First-principles data

## K₂PbSnGeSe₄ (Cm)
HSE results
calculated energy band gap: 1.3 eV

## Pd5CuCd4 (P4/mmm)
GGA-PBEsol results
calculated energy band gap: 0.0 eV

## Ru4SiGe (Pmn21)
r²SCAN results
calculated energy band gap: 0.0 eV

## FeSn₄ (P4/mcc), (001) in-plane biaxial strain of +1%
HSE results
calculated energy band gap: 0.0 eV

## Sc3AgZn2 (P-3m1)
LDA results
calculated energy band gap: 0.0 eV

## Se (R3̄m), under 4 GPa pressure
HSE06+D3(BJ) results
calculated energy band gap: 0.0 eV
experimental value: Se (grey (trigonal), P3121) at ambient pressure: band gap = 1.8 eV

## TaGeBi (P4/nmm), in the TaGeSb lattice
r²SCAN results
calculated energy band gap: 0.0 eV

## CsHS (P2₁/m), in the CsHSe lattice
PBEsol+D4 results
calculated energy band gap: 3.0 eV